Crystal	System	Functional	Remark	Forward reaction barrier [eV]
an N dangling bond (backed by three Ga) near the interface of SiO2 on the polar faces of GaN	0.9 Å into the GaN from interface 2, the N face, (000-1), of GaN against SiO2, total charge 0, reaction: N-H → bare N + H on a nearby anion	HISS	one path at one site in one model; not checked against measurements	1.23